Simulation summary

With r²SCAN, we obtain for monoclinic Sr2ZnI6 (space group C2/m, no. 12) an energy of formation of -1.50 eV/atom.